When Sc substituting for La in KLaHf2O6 [I-42m] (1 in 4) is calculated with GGA-PBE, the calculated largest Eg near the Fermi energy is 3.803 eV and the calculated energy gap between occupied and unoccupied states is 3.803 eV. We ran MACE-MPA-0 (machine-learned potential) on KIn2Ga [F-43m, no. 216] and found that its modulus of rigidity (Hill average) is 2.82 GPa, its Young's modulus E in the Hill approximation is 8.13 GPa, its highest Gamma-point phonon wavenumber of the calculated cell is 153.3 cm^-1 and its Poisson's ratio (Voigt–Reuss–Hill average) is 0.439. When In2Al3As5 [C2] is calculated with GGA-PBE, the mh* (harmonic average over directions) is 0.164 m_0. When a neutral O vacancy (site 5 of 6) in Hf3ZrO8 [Amm2] (24-atom cell, from the pure elements) is calculated with optB88-vdW (remark: doubtful: it includes the strain energy of another functional's geometry), the E_form is 6.70 eV. We ran revPBE on a neutral missing Se atom in a sheet of ordered GeS0.5Se0.5 (32-atom supercell) (remark: doubtful) and found that its E_vac − E_CBM is 3.42 eV. When Au3CuSn4 [C2/m, no. 12] is calculated with SevenNet-l3i5 (machine-learned potential) (remark: without LO-TO splitting), the highest-frequency Γ mode without LO–TO splitting is 154 cm^-1. When a neutral missing Ti atom in ordered Zr0.5Ti0.5N [P4/mmm, no. 123] (pure-element reservoirs, 32-atom supercell) is calculated with GGA-PBEsol, the E_form is 3.10 eV. When RuCoNi [P3m1, no. 156] is calculated with GGA-PBEsol, the elastic stiffness coefficient c12 is 190.2 GPa, the elastic stiffness coefficient c13 is 131.4 GPa, the elastic stiffness coefficient c33 is 459.6 GPa, the elastic stiffness coefficient c44 is 112.5 GPa, the highest spin moment of any atom is 1.325 μ_B and the Poisson's ratio (Voigt–Reuss–Hill average) is 0.290. We ran r²SCAN on rock salt zirconium carbide(110) surface [Fm-3m, no. 225] (8.3 Å slab) and found that its electronic density of states near the Fermi level (within about 0.2 eV) is 0.400 states/eV per atom. When a Cl-for-S substitution in millerite (nickel(II) sulfide) (doped with 16.7% chlorine) is calculated with r²SCAN, the electronic density of states near the Fermi level (within about 0.4 eV) is 0.633 states/eV per atom. When Si substituting for P (next to 4 Ga) in Ga3AlP4 [P-4m2] (1 in 16) is calculated with PET-OMat-S (machine-learned potential), the substitution energy E_sub is 1.57 eV. We ran PET-OMAD-S+D3(BJ) (machine-learned potential) on a Ga-for-Zn substitution in stannite CZTS (site fraction 1/4) and found that its substitution energy E_sub is 0.45 eV. We ran GGA-PBE on a (100) film of RuCoSi2 (about 9 Å thick) and found that its work function Φ is 4.40 eV. When C15 CaAl2 [Fd-3m] is calculated with GGA-PBEsol, the electronic density of states near the Fermi level (within about 0.4 eV) is 0.523 states/eV per atom. When ordered ZnS0.5Se0.5(11-20) surface [P3m1, no. 156] (9.9 Å slab) is calculated with LDA, the ionization energy is 5.88 eV. We ran LDA on a 2D sheet of CdTeMoO6 [P-42_1m, no. 113] (layer count 2) and found that its electron band mass is 1.09 m_0. We ran r2SCAN+D3(BJ) on a neutral S interstitial in Mo2SSe3 [P3m1] (24-atom cell) and found that its largest displacement of a host atom is 1.458 angstrom. When Na2Te (Fm-3m) is measured, the formation enthalpy is -84 kcal/mol (298 K). When Na2Te (sodium telluride) [Fm-3m, no. 225] is calculated with MACE-MPA-0 (machine-learned potential), the enthalpy of formation is -0.96 eV/atom. When ordered W0.6Mo0.4(010) surface [Fmmm, no. 69] (8.9 Å slab) is calculated with GGA-PBEsol, the electronic density of states near the Fermi level (within about 0.2 eV) is 0.841 states/eV per atom. In the lab, bulk ZnS (6H, P63mc) shows a band gap of 3.84 eV. We ran HSE06@PBE on 6H-zinc sulfide(10-10) surface [P6_3mc, no. 186] (11.1 Å slab) and found that its calculated band-gap energy is 2.00 eV. When GeSi2N4(010) surface [P2_1/m, no. 11] (5.9 Å slab) is calculated with PBE0@PBE, the ionization energy is 7.44 eV. When an In-for-Ge substitution in B20 cobalt monogermanide [P2_13, no. 198] (site fraction 1/16) is calculated with GGA-PBEsol, the substitution energy E_sub is 1.13 eV. When the (110) surface of NbP [I41md] (4.7 Å film) is calculated with PW91 (remark: doubtful: it includes the strain energy of another functional's geometry), the surface formation energy is 1.97 J/m². When ordered W0.25Mo0.75O3 [Cm, no. 8] is calculated with rev-vdW-DF2 (remark: without LO-TO splitting), the highest-frequency Γ mode without LO–TO splitting is 1008 cm^-1.